{"compound": "Ru", "space_group": "No. 194", "system": "foreign Co atom on the (0001) crystal face, dense-packed B step with triangular microfacets, non-reconstructed (01-19) vicinal with an A-B-A-B step sequence and 10.5 Å mean step spacing, Co_Ru substitution at the step edge, one every 8.1 Å of step", "method": "RPBE on rescaled PBEsol geometries", "atomic magnetic moment of cobalt [μB]": 1.5}